Calculated properties

According to r2SCAN+rVV10, a (001)-oriented arsenopyrite-type FeAsSe surface (10.8 Å thick layer) has a theoretical minimum direct band gap of 0.221 eV. In experiments on bulk FeAsSe (arsenopyrite type, P21/c), the band gap is 0.6 eV (ceramic, thermal gap, from data at 600-900 K, resistivity versus temperature). According to PET-MAD-S 1.6 (machine-learned potential), a neutral Se vacancy (site 1 of 3) in PdNb2Se6 [C2/m] (45-atom cell, from the pure elements) (remark: doubtful: it includes the strain energy of another functional's geometry) has an E_form of 2.0 eV. According to r²SCAN, a tungsten dopant on a titanium site in Co7 Ge6 Ti4 [Im-3m] (substitution level 1/8) (remark: doubtful: the cells may be in different spin or electronic states, so their differences needn't come from the stated change) has a density of states within about 0.4 eV of the Fermi energy of 0.570 states/eV per atom, an electron spin polarization in an energy window around EF of 18.54 %, a net magnetic moment of the simulation cell (spin only) of 15.71 Bohr magnetons and a largest atomic spin magnetic moment of 1.264 Bohr magnetons. According to HSE, a sheet of Ca1 Cl4 Mn1 [P2/m] (N = 2 layers) has an E_vac − E_CBM of 2.9 eV. According to r²SCAN, the (11-20) surface of NaYTl2Cl6 [R-3] (3.8 Å film) has an IP of 6.6 eV. At the WC level, a (100)-oriented Be1 S2 Zn1 surface [Pna2_1] (9.3 Å thick layer) shows an IP of 6.3 eV. According to MACE-MPA-0 (machine-learned potential), Au1 Co3 Sn2 [P-3m1] has a minimum optical phonon frequency ω_min at the Γ point (imaginary modes negative) of 89.46 cm^-1. According to DFT-LDA, a (110)-oriented Co2 Sc1 Ti1 surface [P4/mmm] (8.4 Å thick layer) has a net magnetization of 0.0 μ_B/atom. At the PET-MAD-S 1.6 (machine-learned potential) level, Mo1 Si1 V2 [Ama2] shows a bulk elastic modulus of 217 GPa. According to GGA-PBEsol, Ga substituting for Ni in NiC4N6 [P42/mnm] (1 in 4) has a net magnetic moment of the simulation cell (spin only) of 5 Bohr magnetons and a largest atomic spin magnetic moment of 1.494 Bohr magnetons. According to GGA-PBEsol, a tantalum dopant on a hafnium site in Hf2 N6 Ti1 Zr3 [C2/m] (substitution level 1/6) (remark: doubtful) has a ΔE_sub of 1.4 eV. At the GGA-PBEsol level, a neutral Zr vacancy (next to 12 Co and 4 Zr) in Zr3Co8Zn [Cm] (36-atom cell, from the pure elements) (remark: doubtful: it relaxed to a cell whose proportions differ from the given one's by over 8%) shows an E_form of 2.8 eV. According to r2SCAN+D3(BJ), Al2 Ga6 S5 Se2 Te1 [Cm] (remark: doubtful: it includes the strain energy of another functional's geometry) has an energy relative to the composition-weighted average of AlGa3Te3Se and AlGa3S3Se in their P3m1 forms of 16.48 meV/atom. At the r²SCAN level, a substitutional lithium dopant in hexagonal-diamond Ge (with 2.08% lithium) shows an a of 3.987 angstrom, a unit-cell parameter c of 6.633 angstrom and an atomic volume change ΔΩ/Ω0 of 0.026 %. At the r2SCAN+D3(BJ) level, a neutral molybdenum-on-tungsten antisite defect (next to 5 S and 1 Te) in Mo1 S3 Te1 W1 [Pm] (cell size N_atoms = 24) shows an average outward displacement of the defect's nearest neighbors of 0.002 angstrom and a maximum atomic displacement in the host lattice of 0.008 angstrom. At the r²SCAN level, Nb substituting for Ru in B2 TiRu [Pm-3m] (6.25% Nb) shows a density of states within about 0.4 eV of the Fermi energy of 0.415 states/eV per atom. At the HSE level, a cadmium dopant on a gallium site (site 3 of 3) in Cu4 Ga3 O8 Sc1 [P2/m] (substitution level 1/6) (remark: doubtful: it includes the strain energy of another functional's geometry) shows a ΔE_sub of 3.6 eV. According to AM05, Ag1 Bi1 Cu1 O3 [Pc] (remark: doubtful: it includes the strain energy of another functional's geometry) has a heat of formation of -0.6 eV atom⁻¹. According to r²SCAN, Hf2 Rh1 Zn1 [P4/mmm] has an a of 3.298 angstrom, a unit-cell parameter c of 6.422 angstrom, a ρ_calc of 12.48 g/cc, a mean distance to the closest neighbouring atom of 2.823 angstrom and a minimum distance between any two atoms of 2.814 angstrom. According to r²SCAN, Au1 Sb1 Sn2 [R-3m] has a volume of 26 Å³ per atom. According to HSE, a (11-20)-oriented Ge1 La3 S2 surface [P-3m1] (6.4 Å thick layer) (remark: doubtful: it includes the strain energy of another functional's geometry) has a specific surface energy of 1.1 J/m^2. At the r²SCAN level, As substituting for Sn in Hf2Sn [I4/mcm] (1 in 8) shows a ΔE_sub of -1.4 eV. According to HSEsol, a (110)-oriented Ge2 Sb1 Te4 surface [C2/m] (7.8 Å thick layer) has a density of states within about 0.2 eV of the Fermi energy of 0.397 states/eV per atom. At the SevenNet-0 (machine-learned potential) level, Ni9AgAu2C3 [P-3m1] shows a bulk elastic modulus of 185 GPa.